Compound	Symmetry	Case	Method	Remark	Isotropic ⁹⁵Mo hyperfine coupling a [MHz]	Anisotropic ⁹⁵Mo hyperfine constant b (A∥ = a + 2b) [MHz]
rutile titania	-	substitutional Mo on the Ti site (MoTi), charge -1, spin 3/2, about D2h symmetry, nucleus: Mo with 6 O at 2.05 to 2.06 Å, part of the defect and with the most spin	DD-PBE0 on HSE06 geometries	transition-metal guests' couplings missed their lab check; the orbital term is left out, and may be large	68.6	1.12
bixbyite indium(III) oxide	Ia$\bar{3}$	vacant In site neighboring substitutional Mo on the In site (VIn–MoIn), charge +1, spin 1/2, on the In site with 6 O at a mean 2.18 Å and the In site with 6 O at a mean 2.19 Å, about C1 symmetry, nucleus: Mo with 6 O at 1.75 to 2.20 Å, part of the defect, 5.45 Å from the atom with the most spin	DD-PBE0 on HSE06 geometries	transition-metal guests' couplings missed their lab check; this charge is never the stable one	0.01	-0.03